clean (110) surface of molybdenum, band of the antisymmetric Si-C stretch of CH3 bonded to Mo and Si (one mode per cell) at the reacting site after the step SiHMe3 → SiMe3* + H*, 1.1 nm² cell | DFT-PBEsol (remark: the product may have lower forms) | mean length of the stretching bonds 1.920 Å
amorphous SiO₂ capped with amorphous Hf₀.₅Zr₀.₅O₂, Zr atom (bonded to 1 H at 1.94 Å and 6 O at 2.13 to 2.67 Å; bonded to the added H; 5.5 Å into the amorphous Hf0.5Zr0.5O2 from the interface) at interstitial H (charge -2; spin moment 1 μB; 4.5 Å into the amorphous Hf0.5Zr0.5O2 from the interface) in a stack | PBEsol ΔSCF on HSE06 geometries (remark: atoms' shifts narrowly missed their lab check; one small model of the interface; the mean of any spin-split line; includes a wider rearrangement of the stack) | core-level Zr 3d binding-energy shift (relative to the same atom without the defect) -1.33 eV
the aqueous cleavage of the Ge-Si bond of Ge(OH)2-Si on an edge of a ten-atom cage cut from silicon and capped with H, as on a (100) face, with Si elsewhere (a cluster model of SiGe) by water, 3 further explicit waters, in pure water, direct path with no adduct | ωB97M-V/SMD//B3LYP-D4 (remark: this method missed its lab check; no saddle was found, so a constrained structure stands in for it) | electronic energy of the first transition state relative to the separated reactants (Ge-O forms, Ge-Si breaks and H transfer) 75.8 kJ/mol
zinc-blende CSi, Rh replacing Si (RhSi), net spin 1 μB at charge 0 and 2 μB at charge -1 | DD-r²SCAN (remark: such values missed their lab check) | emission width at 0 K (hole capture at charge -1) 0.35 eV
wurtzite AlN (space group P63mc), C on N's site next to C on N's site, charge -1, spin 1/2, about Cs symmetry, nucleus: Al with 3 N at 1.89 to 1.92 Å and 1 C at 1.92 Å, 1.92 Å from the atom with the most spin, mean of 2 alike | hybrid DFT (HSE06) (remark: the isotropic part lacks core polarization) | isotropic ²⁷Al hyperfine coupling a 9.40 MHz | axial ²⁷Al hyperfine coupling b (A∥ = a + 2b) 4.69 MHz
silicon (100)-(2×1) with a single chlorine on each dimer atom, etch step (*Si)SiCl3 + Br(g) → *Si• + SiBrCl3(g) (Br• breaking the last Si-Si back bond; once the site has reacted with 2 Cl2), 1.18 nm² cell | r²SCAN+rVV10 (remark: this method missed its lab check on barriers; a lower path may exist; includes the strain of a crowded layer; semilocal DFT tends to lower or remove radicals' barriers; without the halogen atom's spin-orbit coupling) | transition-state energy (relative to the separated reactants) 0.27 eV
amorphous multicomponent oxide with In, Ga and Zn cations in a mole ratio of 2:3:1, O atom (bonded to 2 In and 2 Ga; 3.59 Å from the defect) at interstitial H (charge -1; as a hydroxyl; nearest metals Ga at 2.4 Å, Zn at 2.6 Å, In at 2.8 Å, Ga at 3.0 Å and Ga at 3.1 Å) | LAK on r²SCAN geometries (remark: such values missed their lab check; a learned potential made the glass; metals trap two of the electrons, and in HSE06 such forms are almost never as stable as charge +1; includes a lasting rearrangement of the glass) | quadrupole coupling C_Q of ¹⁷O 3.45 MHz
N₃Ta₄ (space group I4/mmm), Ag replacing Ta (AgTa), vacancy-ordered rock-salt structure, the lowest of the inequivalent sites | RPBE on r²SCAN geometries (remark: not checked against measurements) | solution energy (against bulk Ag and bulk Ta) 2.67 eV
gas-phase dissociative ionization e⁻ + Hf(OMe)4 → Hf(OMe)3⁺ + OCH3 + 2 e⁻ | CCSD(T)//ωB97X-D3(BJ) (remark: not checked against measurements) | thermochemical threshold energy at 0 K 11.12 eV
Ge(100)-(2×1), with one F on each dimer atom, etch step (*Ge)GeF3 + Br(g) → *Ge• + GeBrF3(g) (Br• breaking the last Ge-Ge back bond; once the site has reacted with 2 F2), 1.28 nm² cell | r²SCAN+rVV10 (remark: not checked against measurements; other bonds change too) | desorption energy of the gaseous product 0.75 eV
Y on Hf's site near the interface of amorphous HfO2 on amorphous InGaZn4O7, 0.7 Å into the amorphous HfO2 from interface 1, at a site bonded to 5 O | hybrid DFT (HSE06) (remark: one site in one model) | net spin moment (charge state +1) 0.00 μB | length of the Y atom's shortest bond, to O (charge state +1) 2.101 Å | intrinsic atomic orbital (IAO) charge of the Y atom (charge state +1) 1.20 e
clean (110) surface of tungsten, band of the C-C stretch of CH2 bonded to C and Ru (mixed with the C-C stretch of CH3 bonded to C; one mode per cell) at the reacting site after the step Ru(dmbd)(CO)3 → Ru(dmbd)(CO)2* + CO* (dmbd = 2,3-dimethylbutadiene), 1.1 nm² cell | rev-vdW-DF2 (remark: the product may have lower forms) | mean length of the stretching bonds 1.429 Å
Si2Cl6 adsorbed on Si-terminated C54-TiSi2(111) precovered with 8.8 CH3 per nm², 1.36 nm² cell | rev-vdW-DF2 (remark: the surface itself rearranges; may include a further rebuilding of the surface) | net Bader charge on the adsorbate -0.01 e | work function change on adsorption -0.02 eV | highest harmonic wavenumber of the adsorbate 593 cm-1
bare amorphous HfO2, Cl atom (bonded to Hf of the surface) of reacted HCl (split into Cl (on Hf) and H (on O)), coverage 0.84 per nm² | PBEsol ΔSCF on r²SCAN+rVV10 geometries (remark: its lab check passed, but had no case like this; one small patch, and a learned potential made the glass; other products may be lower) | core-level Cl 2p3/2 binding energy (from the vacuum level of the adsorbate-free surface, calibrated to one measured line) 203.65 eV
C-type O₃Y₂, Ca-Zr pair (CaY–ZrY), in its lowest form at each charge | hybrid DFT (HSE06) (remark: not checked against measurements) | transition level above valence band (0/-1) 5.44 eV | pressure coefficient of the transition level's height above the valence band (0/-1) 17 meV/GPa | pressure coefficient of the transition level's depth below the conduction band (0/-1) 12 meV/GPa
zircon-type O₄SiZr, Li replacing Si (LiSi) | DFT (r2SCAN) (remark: this charge state isn't settled) | Bader charge of the Li atom (defect charge +3) 0.89 e | Bader charge of the Li atom (defect charge +2) 0.88 e | Bader charge of the Li atom (defect charge +1) 0.88 e | Bader charge of the Li atom (defect charge 0) 0.88 e | Bader charge of the Li atom (defect charge -3) 0.88 e
aluminum substituting for indium together with added fluorine near the amorphous HfO₂/amorphous In₂O₃ interface, 3.0 Å into the amorphous In2O3 from interface 1 | hybrid DFT (HSE06) (remark: one site in one model; not checked against measurements) | binding energy (positive if bound) relative to a free F atom (charge +1 before and after) 3.83 eV | binding energy (positive if bound) relative to a free F atom (charge 0 before and after) 2.96 eV | binding energy (positive if bound) relative to a free F atom (Fermi level at the VBM of amorphous In2O3) 1.63 eV | binding energy (positive if bound) relative to a free F atom (Fermi level at mid-gap of amorphous In2O3) 2.65 eV
gas-phase ion-pair formation e⁻ + PtF(acac) → PtF⁻ + acac⁺ (rearranged) + e⁻, acac: acetylacetonato | B2GP-PLYP-D3(BJ)//ωB97X-D3(BJ) (remark: not checked against measurements) | thermochemical threshold energy at 0 K 9.87 eV
Al₃Nb (space group I4/mmm), interstitial Cl (Clᵢ), another low site, Cl next to 3 Al and 2 Nb, 1.35 Å from the nearest ideal Al site | DFT (r2SCAN) | vibrational energy ħω of Cl in the fixed host (lowest of three modes) 20 meV | vibrational energy ħω of Cl in the fixed host (middle of three modes) 55 meV | vibrational energy ħω of Cl in the fixed host (highest of three modes) 57 meV
Zn lattice diffusion in face-centred cubic Ir | RPBE (remark: the same calculation in r2SCAN missed its lab check) | energy of the substitutional Zn above the most stable state of Zn there 0.00 eV | energy of the pair of substitutional Zn and a vacancy on Ir sites above the most stable state of Zn there 1.54 eV
outward diffusion of N at the Sc-terminated ScSi(010) surface, axes c < a < b, the most weakly bound atom of an adsorbed layer of 10.3 N atoms/nm² (6 per cell), with the others left on the surface, from its most stable site up to 2.15 Å deep to that on the surface | BEEF-vdW + harmonic transition-state theory on rescaled rev-vdW-DF2 geometries and vibrations (remark: not checked against measurements) | log10 of the rate constant in s⁻¹ (200 °C) -0.6 | log10 of the rate constant in s⁻¹ (300 °C) 1.8 | log10 of the rate constant in s⁻¹ (400 °C) 3.5
bond-breaking step that turns adsorbed SiF₃N(CH₃)₂ into adsorbed SiF₂N(CH₃)₂ plus fluorine adatom on Si/Ti-terminated Ti₅Si₃(0001) | optB88-vdW//rev-vdW-DF2 (remark: the same calculation in rev-vdW-DF2 missed its lab check; the program warned about an electronic state; the barrier may be too low, as DFT didn't follow the whole path) | activation barrier from the adsorbed reactant 0.11 eV | energy of the transition state relative to the gas-phase reactant -2.02 eV
α-quartz SiO2(0001) with 9.7 geminal silanols per nm², band of the rock of CH3 bonded to Si (mixed with the antisymmetric Si-C stretch of CH3 bonded to Si; the 2nd highest in wavenumber of 3 such; 2 modes per cell) at the reacting site after the step O-H* + SiMe3(NMe2) → O-SiMe3* + HNMe2, 1.4 nm² cell | DFT-PBEsol (remark: not checked against measurements; the product may have lower forms; rough, from few k-points) | infrared intensity (per cell, summed over both in-plane directions) 83 km/mol
antipolar orthorhombic (Pbca) Hf₀.₅Zr₀.₅O₂ doped with 12.5 cat.% Ga, charge-compensated by oxygen vacancies on 3.12% of the O sites, clamped to the polar phase's (001) plane at 0% biaxial strain, in its own lowest orientation, one quasi-random Hf14Zr14Ga4O62 cell | r²SCAN+rVV10 (remark: not checked against measurements) | energy relative to the polar Pca21 film 20.0 meV per formula unit